Computed values

We ran PBE0-D3(BJ)//ωB97X-D3(BJ) on the reaction NHF2(g) + e⁻ → NF2(g) + H⁻(g) (remark: not checked against measurements) and found that its thermochemical threshold energy at 0 K is 2.33 eV. When an In atom (bonded to 5 O; 2.83 Å from the defect) at an O vacancy (charge +2; the missing O was bonded to 4 In; nearest metals In at 2.3 Å, In at 2.4 Å, In at 2.4 Å, In at 2.8 Å and In at 3.4 Å) in In-Ga-Zn oxide (amorphous, 10:1:1 metal atomic ratio) is calculated with LAK on r2SCAN geometries (remark: such values missed their lab check, which had only other elements; a learned potential made the glass), the quadrupole coupling C_Q of ¹¹⁵In is -416 MHz. When the reaction O-H* + Ta(NMe2)5 → O-Ta(NMe2)4* + HNMe2 (Ta(NMe2)5 = pentakis(dimethylamido)tantalum) on non-crystalline SiO2 with 4.1 surface OH groups per square nanometer (A = 1.45 nm² per cell) is calculated with rev-vdW-DF2//r2SCAN+rVV10 (remark: not checked against measurements; one patch of a glass that a learned potential made; the slab has a lower form), the reaction energy (from the separated reactants to the adsorbed products) is -1.67 eV, the reaction energy (from the separated reactants to the separated products) is -1.45 eV and the desorption energy of the gaseous product is 0.22 eV. We ran LAK on F_i in a supercell of a-HfO2 between TiN(001) electrode slabs with an added 5.2 O per nm² (in the electrode, 2.3 Å from interface 1, 8.6×10¹³ cm⁻²) (remark: one site in one model; the defect moves or rebonds away from this site; only metastable here) and found that its Bader charge of the F atom is -0.88 e.